First-principles data

crystal	system	functional	remark	¹⁷O quadrupolar coupling constant C_Q [MHz]
low-density amorphous structure of InGaZnO4 at 5.53 grams per cubic centimetre	O atom (bonded to 1 Ga and 2 Zn; 3.27 Å from the defect) at an O vacancy (charge 0; the missing O was bonded to 1 Ga and 2 Zn; nearest metals Zn at 1.7 Å, Ga at 1.9 Å, Zn at 2.5 Å, Zn at 3.3 Å and Ga at 3.8 Å)	LAK on r2SCAN geometries	such values missed their lab check; a learned potential made the glass; it may ionize in a larger cell	4.75